disilicon dinitride oxide (space group Cmc2_1), Fe-on-Si substitution, charge +1, spin 3/2, about C1 symmetry, nucleus: N with 2 Si at 1.76 to 1.77 Å and 1 Fe at 1.79 Å, 1.79 Å from the atom with the most spin by DD-PBE0 on HSE06 geometries (remark: the ground state is unsure) → isotropic ¹⁴N hyperfine coupling a 0.80 MHz, axial ¹⁴N hyperfine coupling b (A∥ = a + 2b) -7.02 MHz, quadrupole coupling eQVzz/h of ¹⁴N 3.51 MHz, net spin on the atom (in its Voronoi cell) -0.313 electrons
gallium nitride, Ga-on-N antisite defect, charge +3, spin 1/2, about Cs symmetry, nucleus: N with 4 Ga at 1.89 to 1.97 Å, 4.21 Å from the atom with the most spin by r²SCAN on HSE06 geometries (remark: this charge is never the stable one; in a test radical the isotropic part was over 25% off the all-electron value) → isotropic ¹⁴N hyperfine coupling a 4.04 MHz, axial ¹⁴N hyperfine coupling b (A∥ = a + 2b) 0.80 MHz
wurtzite AlN (space group P63mc), vacancy of Al next to a vacancy of N, charge +1, spin 1/2, about C1 symmetry, nucleus: N with 3 Al at 1.79 to 1.82 Å, 3.4 Å from the atom with the most spin by DD-PBE0 on HSE06 geometries → isotropic ¹⁴N hyperfine coupling a 4.32 MHz, axial ¹⁴N hyperfine coupling b (A∥ = a + 2b) 2.61 MHz, net spin on the atom (in its Voronoi cell) 0.049 electrons
beta-silicon nitride, Si vacancy, charge -3, spin 1/2, about Cs symmetry, nucleus: N with 3 Si at 1.73 Å, 2.81 Å from the atom with the most spin by HSE → isotropic ¹⁴N hyperfine coupling a 1.44 MHz, axial ¹⁴N hyperfine coupling b (A∥ = a + 2b) 0.91 MHz, quadrupole coupling eQVzz/h of ¹⁴N -2.57 MHz, field-gradient asymmetry η 0.09, net spin on the atom (in its Voronoi cell) 0.013 electrons, net s spin on the atom (in its PAW sphere) 0.001 electrons